With DFT-r2SCAN, we obtain for an O atom (bonded to 3 In; 3.96 Å from the defect) at interstitial H (charge -1; as H on metal; nearest metals Zn at 1.8 Å, In at 1.9 Å, Zn at 2.7 Å, Ga at 2.7 Å and In at 2.8 Å) in amorphous InGaZnO4 of low density (5.24 g/cm³) (remark: not checked against measurements; a learned potential made the glass; usually not the lowest form at this charge; includes a lasting rearrangement of the glass; without the cell's charged background, about 0.2 eV higher per unit of positive charge; with the core hole its sign may differ) an O 1s binding energy shift in the initial-state approximation, relative to the O mean in the pristine film of -0.52 eV and a defect-induced initial-state shift in the O 1s binding energy of the same atom of -0.15 eV.